When a Zn atom (bonded to 5 O; 3.52 Å from the defect) at interstitial H (charge -1; as H on metal; nearest metals Zn at 1.7 Å, In at 1.8 Å, Ga at 2.9 Å, Zn at 3.0 Å and In at 3.2 Å) in amorphous InGaZnO4 is calculated with r2SCAN (remark: not checked against measurements; a learned potential made the glass; usually not the lowest form at this charge; includes a lasting rearrangement of the glass; without the cell's charged background, about 0.2 eV higher per unit of positive charge; with the core hole its sign may differ), the initial-state Zn 1s core-level binding energy shift relative to the Zn average in the defect-free film is 0.14 eV and the change in the atom's initial-state Zn 1s binding energy on introducing the defect is -0.03 eV.